Task: estimate the r2SCAN+rVV10 result for Mg4Co8Al3Si [Pm-3m].
Answer: formation energy -0.13 eV/atom

Task: estimate the DFT (r2SCAN) result for HfZrAg [I4mm].
Answer: formation energy -0.11 eV/atom

Q: What does MACE-MPA-0 (machine-learned potential) give for Sc2PdGa2 [Amm2]?
A: The formation energy is -0.72 eV/atom.

Task: estimate the DFT (r2SCAN) result for V4CrMn [P4/mmm].
Answer: formation energy -0.06 eV/atom

Q: What does MS-B86bl give for AgAu2Fe4 [Cmmm] (remark: doubtful: it includes the strain energy of another functional's geometry)?
A: The formation energy is 0.17 eV/atom.

Task: estimate the DFT (r2SCAN) result for CsRbLi2GeO4 [P-1].
Answer: formation energy -2.03 eV/atom

Task: estimate the r2SCAN+rVV10 result for SnIrSSe3 [Pm].
Answer: formation energy -0.43 eV/atom

Q: What does DFT (r2SCAN) give for NaMoGa2F6 [Fm-3m]?
A: The formation energy is -2.25 eV/atom.